Simulation summary

Q: What does PET-MAD-S 1.6+D3(BJ) (machine-learned potential) give for ordered Ba0.5Sr0.5PF5 (space group #44)?
A: The lowest optical phonon at the zone centre (negative if imaginary) is -149.6 cm⁻¹.

Q: What does PBEsol give for Fe4ZnGaN2 (space group P-6m2) (remark: doubtful: it relaxed to a cell whose proportions differ from the given one's by over 8%)?
A: The energy of formation is -0.17 eV per atom.